crystal; space group; case; method; remark; result
zinc-blende ZnS; No. 216; P_S, spin state with total moment 1 μB for defect charge +2 and 0 μB for defect charge +1; r²SCAN; "one charge is never the lowest (negative U); the spin is unsure; one charge would lose its carrier to a band; from an extrapolated curve; such barriers missed their lab check, and real ones can be far lower"; hole capture barrier from Marcus theory (initial charge state +1) 0.35 eV
AlN; No. 216; under uniaxial tension along [100], all other stress components relaxed; r²SCAN; past the first instability in r2SCAN; volume strain ε_V in tension at ε = 52.5% 42.9 %